First-principles data

silver copper aluminum oxide (AgCuAl2O4) (P-6m2, hexagonal), (0001)-plane biaxial strain: -1.2%
functional: GGA-PBEsol
remark: without LO-TO splitting
highest phonon wavenumber at q = 0 (without LO–TO splitting): 824 1/cm

D022 titanium trialuminide
functional: r²SCAN
remark: without LO-TO splitting
highest phonon wavenumber at q = 0 (without LO–TO splitting): 362 1/cm

InGa5As6 (P3m1)
functional: r²SCAN
remark: without LO-TO splitting
highest phonon wavenumber at q = 0 (without LO–TO splitting): 278 1/cm

Al4SbAsBi2 (I-4), on the lattice of Ga4SbAsBi2
functional: r²SCAN
remark: without LO-TO splitting
highest phonon wavenumber at q = 0 (without LO–TO splitting): 347 1/cm